Calculations on Eu<sub>3</sub>Ge<sub>5</sub> in Cmcm with r2SCAN yield a cell volume per atom of 23.3 Å³ per atom.